crystal, symmetry, theory, theoretical E_gap [eV]
ZnCd3S2Se2, P3m1, HSE06@PBE, 1.71